* Pd8Mn [I4/mmm]: DFT-r2SCAN magnetization M 0.75 μB/atom